Computed values

Within r2SCAN+rVV10, trimethyl(pyrrolidino)silane adsorbed on Co(0001), with a full layer of H in fcc hollows (non-dissociative adsorption, θ = 1.19 nm⁻²) is found to have a min. nonbonded d(H···Co), H in adsorbate, Co in surface of 2.90 Å, a largest Δd(Si-N) on adsorption of 0.016 Å and a largest Δd(C-N) on adsorption of 0.011 Å.